Simulation summary

| crystal | symmetry | theory | remark | formation energy from the elements [eV atom⁻¹] | experiment |
|---|---|---|---|---|---|
| SrTaRu2Si2 | #99 | MACE-MPA-0 (machine-learned potential) | - | -0.29 | - |
| TiNbRu2 | P4/mmm | GGA-PBE | doubtful: it includes the strain energy of another functional's geometry | -0.44 | - |
| TiW2B6 | #166 | SevenNet-l3i5 (machine-learned potential) | - | -0.48 | - |
| CoPtNi6 | #225 | LDA | doubtful: it includes the strain energy of another functional's geometry | 0.01 | - |
| Fe2Pt3Ni3 | Cmmm | MACE-MPA-0 (machine-learned potential) | - | -0.18 | - |
| ordered Sr0.5Ca0.5NbO3 | #44 | SevenNet-l3i5 (machine-learned potential) | - | -2.74 | - |
| VCr3C4 | #47 | GGA-PBE | - | -0.05 | - |
| ordered In0.25Ga0.25Al0.5Sb | #115 | PBE+D3(BJ) | doubtful: it includes the strain energy of another functional's geometry | -0.08 | - |
| HfSiC2 | #156 | MACE-MPA-0 (machine-learned potential) | doubtful: it relaxed to a cell whose proportions differ from the given one's by over 8% | -0.08 | - |
| ordered In0.5Ga0.5N | #123 | r²SCAN | - | 0.08 | - |
| WVSn2S8 | #12 | r²SCAN | doubtful: it includes the strain energy of another functional's geometry | -0.58 | - |
| Cs2SnZnBr6 | #87 | PET-OMat-S+D3(BJ) (machine-learned potential) | - | -1.48 | - |
| ordered Mg0.25Cd0.5Zn0.25O | #156 | SevenNet-0 (machine-learned potential) | - | -1.51 | - |
| ordered In0.5Al0.5Sb | #8 | AM05 | - | 0.04 | - |
| LiPdGa2 | #225 | GGA-PBEsol | - | -0.56 | - |
| chalcopyrite AgInS2 | #122 | PET-OMat-S (machine-learned potential) | - | -0.45 | - |
| ordered Sc0.5Al0.5N | #123 | MS2 | doubtful: it includes the strain energy of another functional's geometry | -1.50 | - |
| ordered CdS0.25Se0.75 | #47 | PET-OMAD-S (machine-learned potential) | - | -0.48 | - |
| Ni3Pt | #225 | revPBE | - | 0.03 | - |
| SbFeO3 | P4mm | rev-vdW-DF2 | - | -1.34 | - |
| LiAgS | P4/nmm | PBE+SOC | - | -0.69 | - |
| ordered PbS0.5Se0.5 | #166 | revPBE | - | -0.65 | - |
| RuCo | #6 | vdW-DF | doubtful: it includes the strain energy of another functional's geometry | 0.23 | - |
| hexagonal Sb4GeTe7 | - | LDA | - | -0.11 | formation enthalpy -135.32 kJ/mol (layered tetradymite-like, 298 K, silver-saturated, extrapolated from 455-505 K, EMF of galvanic cells) |
| MnPdNi6 | #123 | revPBE | doubtful: it includes the strain energy of another functional's geometry | -0.04 | - |
| ordered WS0.25Se1.5Te0.25 | #8 | r2SCAN+D3(BJ) | - | -0.58 | - |
| TiSnS2Se2 | P3m1 | GGA-PBE | doubtful: it includes the strain energy of another functional's geometry | -0.73 | - |
| HfVPtSe6 | P3m1 | GGA-PBE | doubtful: it includes the strain energy of another functional's geometry | -0.77 | - |
| Cr2TeO6 | #136 | PW91 | not the ground state; doubtful: it includes the strain energy of another functional's geometry | -1.59 | - |
| InB2AsSb2 | #119 | LDA | - | 0.31 | - |
| Ta2H | #12 | r²SCAN | doubtful: it includes the strain energy of another functional's geometry | -0.11 | Ta2H (phase not stated): formation enthalpy -32.6 kJ/mol (single crystal, 298 K) |
| HfV3N4 | #123 | SevenNet-l3i5 (machine-learned potential) | - | -1.16 | - |